Computed values

crystal  system  functional  remark  surface-normal component of the infrared intensity per cell [km/mol]
α-cristobalite SiO2(101) with a single-silanol density of 4.9 nm⁻²  band of the bend of OH bonded to Si (mixed with the Si-O stretch of OH bonded to Si; motion of the slab's own bonds; the lower in wavenumber of 2 such; one mode per cell) at the reacting site before the step O-SiMe3* + Si2Cl6 → O-Si(SiCl3)Cl2* + SiMe3Cl (earlier: SiMe3(NMe2) binds at O-H and loses NMe2 as HNMe2; SiCl3 = trichlorosilyl), 1.6 nm² cell  r2SCAN+rVV10  not checked against measurements  0.7